[r²SCAN+rVV10] Pb2Cs3Br4Cl3 [No. 44]: hole mass (along c) = 0.21 m_e, hole mass (along a) = 0.27 m_e